Simulation summary

bare amorphous Al2O3, F atom (bonded to Al of the surface; accepting an H bond from O) of reacted HF (split into F (on Al) and H (on O)), coverage 0.90 per nm²; PBEsol ΔSCF on r2SCAN+rVV10 geometries (remark: its lab check passed, but had no case like this; one small patch, and a learned potential made the glass; other products may be lower); core-level F 1s binding energy (from the vacuum level of the adsorbate-free surface, calibrated to one measured line): 691.28 eV